First-principles data

Calculations on a (31-1)-oriented surface of MnCa3O4 (space group No. 12) with r2SCAN+U yield an ionisation energy of 3.47 eV.
Calculations on Sn2Cu5 (space group No. 63) with r2SCAN yield a net spin moment of 0.00 Bohr magnetons per atom.
Calculations on a (210)-oriented surface of AsHS2 (space group No. 33) with r2SCAN yield a surface energy σ of 0.07 J/m².
Calculations on GaLiTeS (space group No. 33) (temperature: 300) with r2SCAN yield a r2SCAN BTE lattice thermal conductivity along c at 300 K of 6.31 W m-1 K-1.
Calculations on VMoAs2 (space group Pmc21) with r2SCAN, from the optical spectrum yield a ħω_p (Drude) of 1.20 eV.
With harmonic phonons in HSE06 (with PBEsol+U's Born charges), we obtain for Ca2GeVO6 (space group No. 14) (element: V) a HSE06 rms displacement of V along one axis at 0 K of 0.0362 Å and a HSE06 rms displacement of V along one axis at 298 K of 0.057 Å.
Calculations on GeIrO4 (space group No. 65) with r2SCAN (remark: the magnetic order is undecided) yield a maximum local moment m_max of 0.36 μB, a Js of 0.00 T, a magnitude of the spin polarisation P at the Fermi energy of 0.00 % and an E(lowest non-FM order) − E(FM) of -4 meV per magnetic atom.
With r2SCAN, we obtain for In7Ca (space group No. 225) a bulk resistivity at room temperature of 22.4 micro-ohm cm.